[rev-vdW-DF2] bond scission of adsorbed MoO₂Cl that gives MoO₂* and Cl* on molybdenum (111) (remark: this method missed its lab check): activation energy from the adsorbed reactant = 0.26 eV
[PBEsol + Landauer transport] Cl on the Si site at the (011) twin boundary in MnP-type NiSi, segregant areal density 1.51 nm^-2 (remark: the same calculation in r2SCAN missed its lab check on pure metals' clean boundaries; may not be converged): additional specific resistance due to the solute = 0.15 fΩ m², areal resistance = 1.93 fΩ m², electron reflection coefficient R (mean) = 52.4 %, G/A (Landauer) = 0.2712 ×10¹⁵ S/m²
[ωB97X-D3(BJ)] the reactant complex of the gas-phase reaction Ru(tmm)(CO)2 + HOSiH2OSiH2OH → RuH(OSiH2OSiH2OH)(tmm)(CO)2, singlet; second reactant: a molecular model of a pair of neighbouring silanols; surface modeled: silica; tmm: trimethylenemethane: length of the H–O bond that is cleaved in the reaction = 0.96 Å, Mayer bond order of the H–O bond broken in the reaction = 0.93, distance between the Ru and H atoms that become bonded in the reaction = 3.45 Å, bond order (Mayer) of the Ru–H bond formed on going from reactants to products = 0.00, distance between the Ru and O atoms that become bonded in the reaction = 3.34 Å, bond order (Mayer) of the Ru–O bond formed on going from reactants to products = 0.00
[HSE06+rVV10 on r²SCAN+rVV10 geometries] one Sb atom on free-standing graphene with a 21.8° tilt boundary of pentagons and heptagons (remark: not checked against measurements; assumes that the spin changes freely): Eb for penetration through the sheet, from the landing site = 8.36 eV
[CCSD(T)//ωB97X-D3(BJ)] the gas-phase dissociation InMe(OEt) → In(OEt) + CH3 (remark: not checked against measurements): energy required to break the bond at T = 0 K = 0.59 eV
[PBEsol ΔSCF on r²SCAN+rVV10 geometries] gaseous (benzene)(1,3-cyclohexadiene)ruthenium (Ru(C6H6)(chd)), C atom (bonded to H, 2 C and Ru; C-C 1.43 to 1.52 Å, C-Ru 2.16 Å; one of 2 alike), molecule in vacuo (remark: its lab check passed, but lacked some of these elements): C 1s core ionization energy (vacuum-level reference, calibrated using one measured peak) = 289.36 eV, C 1s binding energy shift relative to C bonded to 4 H in gas-phase CH₄ = -1.48 eV
[HSE06 on r²SCAN+rVV10 geometries] Si:ZrO₂ in the antipolar Pbca phase, 6.25 cation% Si, cell and ions relaxed to zero stress, single Zr₃₀Si₂O₆₄ SQS cell (remark: not checked against measurements): computed Eg (counting any defect levels) = 5.1 eV
[r²SCAN+SOC + Boltzmann transport with a constant relaxation time] YAl₂Ge₂ (P3̄m1), at the r2SCAN equilibrium geometry (remark: the same calculation in r2SCAN missed its lab check on Hall coefficients for a constant mean free path; so anisotropic that a polycrystal's value can lie far from the mean): weak-field ordinary Hall coefficient at 295 K with the magnetic field along the a axis = -3.86 ×10⁻¹⁰ m³/C, ordinary weak-field Hall coefficient at 295 K with the field along the c axis (negative for electron-like carriers) = -1.53 ×10⁻¹⁰ m³/C, ordinary Hall effect (OHE) coefficient averaged over orientations at 295 K (weak field, negative for electrons) = -3.08 ×10⁻¹⁰ m³/C